Computed values

Formula  Case  Method  Shortest centre–ligand Ta–F bond distance [Å]  Maximum centre-to-ligand Ta–F distance [Å]  Ta–O interatomic distance [Å]  Minimum F-Ta-F angle [degrees]  Largest angle subtended at Ta by two F atoms [degrees]  F-Ta-O bond angle (min.) [degrees]
gaseous TaF4(OSiMe3)  name: tetrafluoro(trimethylsiloxo)tantalum  ωB97X-D3(BJ)  1.874  1.898  1.833  87  166  96